SiSSe in Cc, monoclinic; DFT-r2SCAN; mean Si-site bond distance (CN = 4) 2.214 angstrom
Ba2InSi3 in Cm, monoclinic; DFT-PBEsol; mean Si-site bond distance (CN = 4) 2.728 angstrom
LaGaSi in C2/m, monoclinic; DFT-r2SCAN; mean Si-site bond distance (CN = 4) 2.697 angstrom
Be2Si2P3Sb in C2, monoclinic; DFT-r2SCAN; mean Si-site bond distance (CN = 4) 2.338 angstrom